Computed values

crystal, case, method, remark, result
addition channel of the gas-phase WOF4 + BH3 reaction leading to WH(BH2O)F4, -, PBE0-D3(BJ)//ωB97X-D3(BJ), not checked against measurements, "ΔHTS (298 K, singlet, step 1 of 2, vs. separated reactants) -6.5 kJ mol⁻¹"
"aqueous cleavage of the Zn-O bond of Zn(OH)(H2O)2-OSn(OH)3 (a cluster model of an oxide of In, Ga, Zn or Sn, such as IGZO or ITO) by F⁻", "plus 3 explicit H2O, etchant conc. 1 M, route beginning with attachment of the incoming group to the metal", ωB97M-V/SMD//B3LYP-D4, "this method missed its lab check; the metal has fewer neighbors than in many solids, so may react far more easily than its film; the metal may hold too few waters; ωB97M-V's barriers on metals are below measured ones; forms with a further bridge, which can be much lower, were left out", gas-phase electronic energy component of the Gibbs free energy of activation at 25 °C 40.8 kJ mol⁻¹; continuum solvation correction ΔΔG_solv to the free-energy barrier at 25 °C -4.6 kJ mol⁻¹; ΔZPE‡ at 25 °C -0.4 kJ mol⁻¹; ΔH_therm contribution to ΔG‡(25 °C) -3.2 kJ mol⁻¹; −TΔS contribution to ΔG‡ at 25 °C 5.9 kJ mol⁻¹
5-layer stack of WS2 in AbA BcB CaC AcA CbC stacking, "bottom-up stacking notation, uppercase anions", r2SCAN+rVV10, not checked against measurements, VBM at Γ relative to the vacuum level above -5.391 eV; VBM weight on layer 1 from the bottom 2 %; VBM weight on layer 2 from the bottom 17 %; VBM weight on layer 3 from the bottom 36 %; VBM weight on layer 4 from the bottom 34 %; VBM weight on layer 5 from the bottom 10 %
HfF4(100), "reaction Hf* + 4 F* + 2 Si(CH3)3(OCH3)(g) → Hf vacancy + HfF2(OCH3)2(g) + 2 SiF(CH3)3(g) at a top Hf atom (originally bonded to 6 F), 1.52 nm² cell", rev-vdW-DF2//r2SCAN+rVV10, r2SCAN+rVV10 missed its lab check on which materials etch, overall ΔE per removed atom 2.44 eV